Calculated properties

Q: What does r²SCAN give for the (110) face of Ba4Bi2Cd2O10(O2) (P1, no. 1) (remark: may be polar)?
A: The γ_surf is 0.73 J/m^2.

Task: estimate the r²SCAN result for the (110) face of LuO(NO3) (I-4, no. 82).
Answer: γ_surf 0.26 J/m^2

Task: estimate the r²SCAN result for the (01-15) face of Li4ZnGa2 (R-3m, no. 166).
Answer: γ_surf 0.81 J/m^2

Task: estimate the r²SCAN result for the (011) face of GeSiO4 (P2/c, no. 13).
Answer: γ_surf 1.53 J/m^2

Q: What does r2SCAN+rVV10 give for the (001) face of VO(PO4) (P4/n, no. 85)?
A: The γ_surf is 0.30 J/m^2.

Task: estimate the r²SCAN result for the (10-17) face of CsK7Br2 (R-3m, no. 166).
Answer: γ_surf 0.11 J/m^2

Task: estimate the r²SCAN result for the (20-21) face of BaPt5 (P6/mmm, no. 191).
Answer: γ_surf 1.46 J/m^2

Q: What does r²SCAN give for the (10-10) face of Mn3SnGe2 (P6/mmm, no. 191)?
A: The γ_surf is 1.11 J/m^2.

Task: estimate the r2SCAN+rVV10 result for the (01-12) surface of Cu3Se4 (R-3m).
Answer: γ_surf 0.40 J/m^2

Task: estimate the r²SCAN result for the (116) face of Fe8Co3Pt (I4/mmm, no. 139).
Answer: γ_surf 2.45 J/m^2

Task: estimate the r²SCAN result for the (10-14) face of TiWC2 (R-3m, no. 166).
Answer: γ_surf 2.55 J/m^2

Task: estimate the r²SCAN result for the (110) surface of BaNbO3 (P23) (remark: perhaps lowered by a distortion).
Answer: γ_surf 0.84 J/m^2